First-principles data

K2LiBi [Cmcm, #63] by PBEsol -> transverse speed of sound in a polycrystal 1.570 km/s, elastic Debye temperature 156.7 K